Ba2BiCoO6 in C2 was studied in r²SCAN+U, where its heat of formation equals -1.95 eV/atom. LuBr₃ in R3̄ (gap: HSE06) was studied in the Bethe-Salpeter equation (on r²SCAN's bands, from HSE06's gap), where its energy of the lowest optically active exciton (with Eg from HSE06) equals 4.50 eV. Rb5Sc3Mo2S10 in C2/m was studied in r²SCAN+rVV10, where its heat of formation equals -1.60 eV/atom. Within r²SCAN+D4, Bi₂Ge₂PoTe₄ in P3m1 is found to have a calculated isolated monolayer bandgap of 0.53 eV. Within r²SCAN+rVV10, spinel Ag₂WO₄ is found to have a crystallographic density Dx of 7.69 g/cm^3, an energy relative to competing phases of 31 meV per atom and a cohesive energy of the solid of 5.13 eV/atom. In experiments on Ag2WO4 (high-temperature, Pnn2), the density is 7.88 g/cm³. Within r2SCAN, AgIrF₆ in R3̄ is found to have an average volume per atom of 14.3 Å^3/atom. TlSbB₂O₆ in Cc was studied in r2SCAN, where its heat of formation equals -1.98 eV/atom. LiAl₂Cr₃O₈ in R3m was studied in r²SCAN+U, where its calculated direct gap Eg^dir equals 3.41 eV.